Calculated properties

formula	symmetry	system	method	remark	result
SrIrNiZn	R3m	(11-20) surface, 8.4 Å film	r²SCAN	-	mean distance to the closest neighbouring atom 2.528 Å; distance between the top and bottom atomic planes of the slab 6.574 Å; minimum atomic pair distance r_min 2.326 Å
InGaAsSb	P2221	(110) surface, 13.0 Å film	r²SCAN	-	mean distance to the closest neighbouring atom 2.566 Å; distance between the top and bottom atomic planes of the slab 11.74 Å; minimum atomic pair distance r_min 2.448 Å
ordered InP₀.₈Sb₀.₂	-	film, in (010) orientation,, approx. thickness: 11 Å, orientation: {110} (parent cubic basis), substitution: As for outermost P	PBEsol	-	mean distance to the closest neighbouring atom 2.575 Å; vertical distance between the top and bottom atoms 9.310 Å; nearest-neighbor distance between a substituted site and the rest of the film 2.604 Å
IrSn4	Ccce	(010) surface, 5.7 Å film	r²SCAN	-	mean distance to the closest neighbouring atom 2.738 Å; distance between the top and bottom atomic planes of the slab 2.768 Å; minimum atomic pair distance r_min 2.738 Å
MnPt₃	P6₃/mmc	(0001) surface, thickness t = 4.5 Å	PBEsol	-	mean distance to the closest neighbouring atom 2.691 Å; distance between the top and bottom atomic planes of the slab 2.273 Å; minimum atomic pair distance r_min 2.681 Å
RhRuTiZn	F4̄3m	(110) surface, thickness t = 6.4 Å	r²SCAN	-	mean distance to the closest neighbouring atom 2.523 Å; distance between the top and bottom atomic planes of the slab 4.676 Å; minimum atomic pair distance r_min 2.491 Å
ordered CrW₀.₅Mo₀.₅N₂	P6̄m2	(112̄0) surface, thickness t = 5.6 Å	PBEsol	doubtful	mean distance to the closest neighbouring atom 1.960 Å; distance between the top and bottom atomic planes of the slab 4.140 Å; minimum atomic pair distance r_min 1.912 Å
CoNbTe₂	Cmce	nanosheet, 1 monolayer	r2SCAN+D3(BJ)	-	mean distance to the closest neighbouring atom 2.535 Å; vertical distance between the top and bottom atoms 4.689 Å; unit-cell parameter a 6.313 Å; unit-cell edge length b 7.644 Å
FrCdI3	C2/m	(001) surface, 6.1 Å film	HSE06	-	mean distance to the closest neighbouring atom 3.012 Å; distance between the top and bottom atomic planes of the slab 3.311 Å; minimum atomic pair distance r_min 2.747 Å
VRuIrGa	F-43m	(110) surface, 6.4 Å film	r²SCAN	-	mean distance to the closest neighbouring atom 2.515 Å; distance between the top and bottom atomic planes of the slab 4.867 Å; minimum atomic pair distance r_min 2.445 Å
Ag2Cu3In	Cm	(010) surface, 7.6 Å film	PBEsol	-	mean distance to the closest neighbouring atom 2.507 Å; distance between the top and bottom atomic planes of the slab 6.524 Å; minimum atomic pair distance r_min 2.397 Å
AuNbZr₂	P4/mmm	(110) surface, thickness t = 4.8 Å	r²SCAN	-	mean distance to the closest neighbouring atom 2.763 Å; distance between the top and bottom atomic planes of the slab 2.544 Å; minimum atomic pair distance r_min 2.732 Å
Au₂BiCu₂Sn	I4mm	(100) surface, thickness t = 6.3 Å	r²SCAN	-	mean distance to the closest neighbouring atom 2.651 Å; distance between the top and bottom atomic planes of the slab 4.626 Å; minimum atomic pair distance r_min 2.551 Å
BiF₂Sr₂	I4/mmm	(101) surface, thickness t = 11.6 Å	r²SCAN	-	mean distance to the closest neighbouring atom 2.602 Å; distance between the top and bottom atomic planes of the slab 10.20 Å; minimum atomic pair distance r_min 2.356 Å
HfN₄Ti₄	I4/m	(001) surface, thickness t = 8.4 Å	r²SCAN	-	mean distance to the closest neighbouring atom 2.049 Å; distance between the top and bottom atomic planes of the slab 6.502 Å; minimum atomic pair distance r_min 1.999 Å
TaNiSi	P-62m	(10-10) surface, 15.9 Å film	r²SCAN	-	mean distance to the closest neighbouring atom 2.405 Å; distance between the top and bottom atomic planes of the slab 14.74 Å; minimum atomic pair distance r_min 2.307 Å
Sc₆SiTe₅	C2/m	(010) surface, thickness t = 6.1 Å	r²SCAN	-	mean distance to the closest neighbouring atom 2.732 Å; distance between the top and bottom atomic planes of the slab 4.363 Å; minimum atomic pair distance r_min 2.532 Å
SeTe	P2₁2₁2₁	(010) surface, thickness t = 16.4 Å	PBEsol	-	mean distance to the closest neighbouring atom 2.604 Å; distance between the top and bottom atomic planes of the slab 14.30 Å; minimum atomic pair distance r_min 2.492 Å
In2Sn7	P-31m	(10-10) surface, 9.8 Å film	PBEsol	-	mean distance to the closest neighbouring atom 3.082 Å; distance between the top and bottom atomic planes of the slab 7.908 Å; minimum atomic pair distance r_min 3.030 Å
Pb2CdSeTe2	Imm2	(010) surface, 12.4 Å film	r²SCAN	-	mean distance to the closest neighbouring atom 2.938 Å; distance between the top and bottom atomic planes of the slab 9.791 Å; minimum atomic pair distance r_min 2.835 Å
CuRh₅	P4/mmm	(101) surface, thickness t = 10.4 Å	r²SCAN	-	mean distance to the closest neighbouring atom 2.588 Å; distance between the top and bottom atomic planes of the slab 9.339 Å; minimum atomic pair distance r_min 2.537 Å
MgN₃Zr₂	Pnma	(001) surface, thickness t = 4.8 Å	r²SCAN	-	mean distance to the closest neighbouring atom 2.188 Å; distance between the top and bottom atomic planes of the slab 3.174 Å; minimum atomic pair distance r_min 2.155 Å
ZnSnAsSb	Cc	(010) surface, 12.9 Å film	HSE06	-	mean distance to the closest neighbouring atom 2.558 Å; distance between the top and bottom atomic planes of the slab 11.33 Å; minimum atomic pair distance r_min 2.446 Å
SnSi3C2Ge2	P3m1	(11-20) surface, 3.6 Å film	r²SCAN	-	mean distance to the closest neighbouring atom 2.015 Å; distance between the top and bottom atomic planes of the slab 2.750 Å; minimum atomic pair distance r_min 1.775 Å
PPdSm	P6₃/mmc	(112̄0) surface, thickness t = 4.1 Å	PBEsol	-	mean distance to the closest neighbouring atom 2.526 Å; distance between the top and bottom atomic planes of the slab 2.057 Å; minimum atomic pair distance r_min 2.326 Å
Al₂C₂TaTi₃	P3m1	(112̄0) surface, thickness t = 6.1 Å	r²SCAN	-	mean distance to the closest neighbouring atom 2.212 Å; distance between the top and bottom atomic planes of the slab 4.640 Å; minimum atomic pair distance r_min 1.983 Å
Br₂CoCrS₂	P2₁/m	nanosheet, 2-layer	r2SCAN+rVV10	-	mean distance to the closest neighbouring atom 2.339 Å; vertical distance between the top and bottom atoms 13.72 Å; average interlayer spacing 7.989 Å
Al₄As₄SeZn	R3m	(112̄0) surface, thickness t = 6.0 Å	HSE06	-	mean distance to the closest neighbouring atom 2.416 Å; distance between the top and bottom atomic planes of the slab 4.461 Å; minimum atomic pair distance r_min 2.348 Å
Cl₄Cs₂I₂Te	I4/mmm	(101) surface, thickness t = 12.5 Å	HSE06	-	mean distance to the closest neighbouring atom 2.879 Å; distance between the top and bottom atomic planes of the slab 10.61 Å; minimum atomic pair distance r_min 2.535 Å
cadmium(II) sulfide	P4₂/mnm	(110) surface, thickness t = 17.5 Å	r²SCAN	-	mean distance to the closest neighbouring atom 2.463 Å; distance between the top and bottom atomic planes of the slab 16.72 Å; minimum atomic pair distance r_min 2.347 Å
Rh₂Sc₃	-	film, in (0001) orientation,, ~11 Å thick, outermost Sc replaced by Lu	PBEsol	-	mean distance to the closest neighbouring atom 2.730 Å; vertical distance between the top and bottom atoms 9.403 Å; nearest-neighbor distance between a substituted site and the rest of the film 2.799 Å
CrHfN	P4/nmm	(100) surface, thickness t = 9.3 Å	PBEsol	doubtful	mean distance to the closest neighbouring atom 2.053 Å; distance between the top and bottom atomic planes of the slab 7.822 Å; minimum atomic pair distance r_min 1.969 Å